DFT results

## stibivanite-2M (VSb2O5)
r2SCAN+U results
bulk modulus B: 28 GPa

## monoclinic niobium molybdenum selenide NbMoSe5 (P21/m)
r2SCAN+rVV10 results
modulus of the molybdenum nuclear quadrupole coupling e²Qq/h: 2.75 MHz
highest-frequency Mo NQR line: 0.800 MHz

## triclinic C6H2O2N2Cl2 (P-1)
r2SCAN+rVV10 results
elastic stiffness constant C11: 16.0 GPa
elastic stiffness constant C12: 12.0 GPa
elastic stiffness constant C13: 4.2 GPa
elastic stiffness constant C22: 24.7 GPa
elastic stiffness constant C23: 7.8 GPa
elastic stiffness constant C33: 42.0 GPa

## tetragonal V3O6(AsO4) (P-4m2)
r2SCAN with spin–orbit coupling results
r2SCAN band gap with spin-orbit coupling: 1.85 eV

## orthorhombic calcium oxalate (Pmna)
r2SCAN results
2p-projected electron count per C site in the occupied bands: 1.8
normalized first moment of the occupied C 2p projected density of states about the VBM: -6.27 eV
2p-projected electron count per O site in the occupied bands: 4.8
normalized first moment of the occupied O 2p projected density of states about the VBM: -3.26 eV

## rhombohedral TiSb3(PO4)6 (R3)
r2SCAN+U results
bulk modulus B: 55 GPa

## monoclinic barium platinum phosphide Ba2PtP2 (C2/m)
r2SCAN+rVV10 results
reflectivity at 450 nm: 34 %
reflectivity at 550 nm: 33 %
reflectivity at 633 nm: 33 %
reflectivity at 650 nm: 35 %

## orthorhombic calcium rhodium iridium boride Ca2Rh4IrB4 (Fmmm)
r2SCAN results
spectral width of the hyperbolic regime: 0.00 eV
mean ε2 over 800–2500 nm (interband only, no Drude term): 21

## tetragonal hafnium chromium silicide HfCrSi (P4/nmm)
r2SCAN results
mean Bader effective charge Q_B of Hf: 1.39 e
mean Bader effective charge Q_B of Cr: 0.37 e
mean Bader effective charge Q_B of Si: -1.75 e

## YSnSi (Cmcm)
r2SCAN results
λ_dip (reflectance): 450 nm
dip reflectivity R_dip: 48 %

## tetragonal Ca-Pt-In compound CaPt4In6 (I-42m)
r2SCAN results
elastic stiffness constant C11: 174 GPa
elastic stiffness constant C12: 60.3 GPa
elastic stiffness constant C13: 72.9 GPa
elastic stiffness constant C33: 182 GPa
elastic stiffness constant C44: 44.3 GPa
elastic stiffness constant C66: 32.0 GPa

## rhombohedral AgCd2IO6 (R3)
r2SCAN results
electric field gradient (EFG) V_zz at silver nuclei: 4.97 ×10²¹ V/m²
Ag quadrupolar asymmetry parameter η_Q: 0.00
electric field gradient (EFG) V_zz at iodine nuclei: 1.20 ×10²¹ V/m²
I quadrupolar asymmetry parameter η_Q: 0.00
modulus of the iodine nuclear quadrupole coupling e²Qq/h: 20.0 MHz
highest-frequency I NQR line: 5.99 MHz